Computed values

Compound, Space group, System, Functional, Remark, net magnetization [μB per atom]
rhombohedral LaFe, "R-3m, #166", "(11-20) surface plane, 7.9 Å slab", PBEsol, -, 0.49
ErAuSn, P63mc, "(10-10) surface, 4.0 Å film", r2SCAN, -, 0.96
tetragonal RhPd4Ni4, "I4/mmm, #139", "(110) surface plane, 11.2 Å slab", HSE06, "doubtful: the cells may be in different spin or electronic states, so their differences needn't come from the stated change", 0.75
orthorhombic LaCrS3, "Pnma, #62", "(001) surface plane, 19.4 Å slab", HISS, -, 0.60